First-principles data

- LiNbO3-type MgSiO$_{3}$: M06 calculated E$_{g}$^dir 8.532 eV; vs lab value: MgSiO3 (enstatite, Pbca): band gap = 8.8 eV (300 K, normal-incidence specular reflectance)
- Pb2AlTaO6 [Fm-3m], at 6 GPa: hybrid DFT (HSE06) calculated E$_{g}$^dir 3.751 eV